r²SCAN predicts that YHf2F11 (space group Ibam) has an energy above hull of 7 meV/atom, a cohesive energy of 6.08 eV/atom, a density of 5.41 g/cm³ and a formation energy with spin-orbit coupling of -4.184 eV/atom.

r2SCAN+U predicts that Mg(VO)4(PO4)4 (space group P1) has an energy above hull of 34 meV/atom and a density of 3.37 g/cm³.